Simulation summary

formula & symmetry & case & functional & energy of formation [eV] \\
\hline
niobium disilicide (NbSi$_{2}$) & P3$_{2}$12 & neutral missing silicon atom, 27-atom host supercell, Nb-rich regime & SevenNet-0 (machine-learned potential) & 0.6 \\